| crystal | symmetry | case | method | remark | volume [Å³ per atom] |
|---|---|---|---|---|---|
| rhombohedral AlInMgO₄ | No. 160 | 6 GPa | SevenNet-l3i5 (machine-learned potential) | - | 11 |
| orthorhombic Nb₄TaCN₄ | No. 38 | - | PET-OMAD-S (machine-learned potential) | - | 11 |
| orthorhombic Ti₃ZrSr₄O₁₂ | No. 47 | ε_biax = +0.5% in the (010) plane | rigid-ion Morse (force field) | - | 13 |
| HfMoS3Te | P3m1 | +1% biaxial strain in the (0001) plane | rev-vdW-DF2 | - | 22 |
| monoclinic Ag₂Si₂O₅ | No. 3 | - | SevenNet-0+D3(BJ) (machine-learned potential) | - | 15 |
| rhombohedral ZnMgSe₂ | No. 160 | 4.5 GPa | PET-OMAD-S (machine-learned potential) | - | 23 |
| BiVC2 | P63mc | -2.4% biaxial strain in the (0001) plane | LDA | - | 16 |
| tetragonal PbNiCu₂S₄ | No. 82 | +1.6% strain applied along the [001] axis | PBEsol | - | 19 |
| monoclinic SnPbBa₂O₆ | No. 12 | - | MACE-MPA-0 (machine-learned potential) | - | 16 |
| orthorhombic GeZrO₃ | No. 38 | - | PET-OMat-S (machine-learned potential) | - | 15 |
| Rb2PdAgF6 | I4/mmm | -2% uniaxial strain along [001] | PW91 | - | 17 |
| orthorhombic Co₅RuTaTi | No. 25 | ε_biax = +2% in the (100) plane | PBEsol | doubtful: it relaxed to a cell whose proportions differ from the given one's by over 8% | 12 |